| crystal | symmetry | functional | ρ_calc [g/cm³] | mean nearest-neighbor separation [angstrom] | lattice parameter a [angstrom] | c [angstrom] | average distance from the Pt site to its 8 nearest neighbors [angstrom] |
|---|---|---|---|---|---|---|---|
| Co2PtSi6 | P-3m1 | LDA | 6.631 | 2.281 | 3.780 | 9.743 | 2.481 |